Calculated properties

YNi<sub>4</sub>As in Cmmm by r2SCAN meta-GGA => ρλ figure of merit along the worst transport axis 13.1 ×10⁻¹⁶ Ω m²
Mg<sub>8</sub>AuGa<sub>2</sub> in C2/m by r2SCAN meta-GGA => ρλ figure of merit along the worst transport axis 16.4 ×10⁻¹⁶ Ω m²